* HgZn3Te4 (Pmn21), Ag on Zn's site: r2SCAN+rVV10, against HSE06's band edges defect acceptor level above the valence band edge 0.07 eV, depth of the deepest CTL from the closest band edge 0.07 eV
* (010)-oriented Sc4Sb3Se surface (Cmmm): r2SCAN (remark: on the Sc2SbSe side of (010), next to Sc) activation barrier E_a for dissociative adsorption of H2(g) calculated with the r2SCAN functional 1.045 eV, E_a(H2* dissociation, r2SCAN) 1.22 eV, r2SCAN TS energy for H2 dissociation relative to the gas-phase molecule and clean surface 1.04 eV, energy of dissociatively adsorbed H2 with adjacent fragments, using the r²SCAN functional 0.67 eV